Compound	Symmetry	Method	Remark	ΔH<sub>mix</sub> from the Fm-3m end members Mn and Co [meV atom⁻¹]
MnCo	P4/mmm	SCAN	doubtful: it includes the strain energy of another functional's geometry	90.84